Formula	Space group	Case	Functional	Result
ZrCr3N4	Cmmm	at 9 GPa	PBE	spin polarisation of the electronic states near the Fermi level 40.16 %; highest spin moment of any atom 2.594 Bohr magnetons
orthorhombic SrPbHf2O6	Amm2	-	SevenNet-0 (machine-learned potential)	ΔHf -3.02 eV per atom